First-principles data

the reaction Mo(cyclo[CCHCHCHCHCH])(C6H6)* → Mo(C6H6)* + cyclo[CCHCHCHCHCH]* on Si-terminated Mo3Si(110)
functional: optB88-vdW//rev-vdW-DF2
remark: the same calculation in rev-vdW-DF2 missed its lab check
activation energy (Ea) relative to the adsorbed reactant state: 0.43 eV

reaction Ti(N(CH3)2)2Cl* → Ti(N(CH3)2)Cl* + N(CH3)2* on Al-terminated Al3Ti(110)
functional: RPBE//rev-vdW-DF2
activation energy (Ea) relative to the adsorbed reactant state: 0.74 eV

breakdown of CH3C(O)2CHC(CH3)O already adsorbed on ruthenium (0001) into CH3C(CH)O* and CH3C(O)O*
functional: optB88-vdW//rev-vdW-DF2
remark: the same calculation in rev-vdW-DF2 missed its lab check
activation energy (Ea) relative to the adsorbed reactant state: 0.28 eV

formation of CH3* and OH* from CH3OH* on (021)-oriented C49-TiSi2 with silicon termination (axis convention a < c < b)
functional: RPBE//rev-vdW-DF2
remark: a structure isn't fully relaxed; a lower path, on which other bonds change too, may exist
activation energy (Ea) relative to the adsorbed reactant state: 0.81 eV
ETS − E(gas-phase reactant): 0.76 eV

reaction Mo(N(CH3)2)4* → Mo(CH3NCH2)(N(CH3)2)3* + H* on Mo(110)
functional: rev-vdW-DF2
remark: this method missed its lab check
activation energy (Ea) relative to the adsorbed reactant state: 0.39 eV
ETS − E(gas-phase reactant): -3.62 eV

reaction Rh(acac)(cod)* → Rh(acac)* + cod* on Rh(211) precovered with 11.2 H per nm², 1.78 nm² cell, acac: acetylacetonate, cod: 1,5-cyclooctadiene
functional: optB88-vdW//rev-vdW-DF2
remark: the same calculation in rev-vdW-DF2 missed its lab check on clean surfaces' barriers; a lower path may have been missed; only an estimate, as no saddle converged
activation energy (Ea) relative to the adsorbed reactant state: 0.79 eV
ETS − E(gas-phase reactant): -1.31 eV

CH3CH* → CH3* + CH* on the Mo/N-terminated β-Mo2N(001) surface
functional: optB88-vdW//rev-vdW-DF2
remark: the same calculation in rev-vdW-DF2 missed its lab check
activation energy (Ea) relative to the adsorbed reactant state: 0.62 eV

CCHCH(O)CH2CC* → CCCH2CH(O)CC* + H* on W(110)
functional: r2SCAN+rVV10//rev-vdW-DF2
remark: the same calculation in rev-vdW-DF2 missed its lab check
activation energy (Ea) relative to the adsorbed reactant state: 0.89 eV

bond-breaking step that turns adsorbed CH3CCHCCH3 into adsorbed CH3CCHCCH2 plus hydrogen adatom on Al/Ni-terminated NiAl(110)
functional: RPBE//rev-vdW-DF2
activation energy (Ea) relative to the adsorbed reactant state: 0.58 eV

ring cleavage of surface-bound cyclo[C(CH3)(O)CHCHCHCH] to give the open-chain species CH3C(O)CHCHCHCH* on Ir(211)
functional: rev-vdW-DF2
remark: this method missed its lab check
activation energy (Ea) relative to the adsorbed reactant state: 1.08 eV

the reaction Ni(Me-amd)2* → Ni(Me-amd)* + Me-amd* on Ni-terminated δ-Ni2Si(100) (axes b < a < c) precovered with 6.4 CH3 per nm², 1.57 nm² cell, Me-amd: N,N'-dimethylacetamidinate
functional: rev-vdW-DF2
remark: this method missed its lab check on clean surfaces' barriers; the surface itself rearranges; the layer rearranges into a higher form than its reference, and a lower one may exist; the barrier may be too high, as the path starts above the reactants' lowest state; the saddle has no imaginary mode on a rigid slab; DFT didn't follow the whole path; the saddle is mainly another motion than the bond's breaking
activation energy (Ea) relative to the adsorbed reactant state: 0.74 eV

reaction Al(EtCp)Cl* → Al(EtCp)* + Cl* on Al/Co-terminated CoAl(110)
functional: optB88-vdW//rev-vdW-DF2
remark: the same calculation in rev-vdW-DF2 missed its lab check; the barrier may be too low, as DFT didn't follow the whole path
activation energy (Ea) relative to the adsorbed reactant state: 0.92 eV

HCOOH* → CHOH* + O* on Co(0001)
functional: r2SCAN+rVV10//rev-vdW-DF2
remark: the same calculation in rev-vdW-DF2 missed its lab check; the barrier may be far too high, as the path may not begin at the reactant's lowest pose
activation energy (Ea) relative to the adsorbed reactant state: 0.75 eV
ETS − E(gas-phase reactant): -0.05 eV

surface reaction SiH3SiH_ads → SiH3_ads + SiH_ads on Mo5Si3(110), Si termination
functional: rev-vdW-DF2
remark: this method missed its lab check; the saddle is mainly another motion than the bond's breaking
activation energy (Ea) relative to the adsorbed reactant state: 0.46 eV

surface reaction SiHOCH3_ads → CH3O_ads + SiH_ads on NbSi2(10-12), Si termination
functional: RPBE//rev-vdW-DF2
remark: the surface itself rearranges
activation energy (Ea) relative to the adsorbed reactant state: 0.30 eV

the reaction BHOC(CH3)(CHC(CH3)(O))* → BOC(CH3)(CHC(CH3)(O))* + H* on Cu(111)
functional: optB88-vdW//rev-vdW-DF2
remark: the same calculation in rev-vdW-DF2 missed its lab check
activation energy (Ea) relative to the adsorbed reactant state: 0.42 eV